{"formula": "wurtzite gallium nitride", "sg": "#186", "case": "cadmium–sulfur defect pair (Cd_Ga–S_N), charge +1, spin 1/2, about C1 symmetry, nucleus: Ga with 4 N at 1.92 to 1.96 Å, 5.21 Å from the atom with the most spin", "xc": "HSE", "nuclear quadrupole coupling constant (NQCC) of gallium-69 [MHz]": -6.86, "η_EFG": 0.89, "Voronoi spin population of the atom [electrons]": 0.002, "site-projected net spin of s character (PAW sphere) [electrons]": -0.001, "l = 1 component of the spin population in the atom's PAW sphere [electrons]": 0.002, "d-projected spin magnetization within the atom's PAW sphere [electrons]": 0.004}
{"formula": "beta-gallium oxide", "case": "strontium replacing gallium, charge 0, spin 1/2, on the Ga site with 6 O at a mean 2.00 Å, about C1 symmetry, nucleus: Ga with 6 O at 1.93 to 2.06 Å, 4.1 Å from the atom with the most spin", "xc": "PBEsol on HSE06 geometries", "remark": "a lower, rearranged state exists", "nuclear quadrupole coupling constant (NQCC) of gallium-69 [MHz]": 16.9, "Voronoi spin population of the atom [electrons]": 0.002}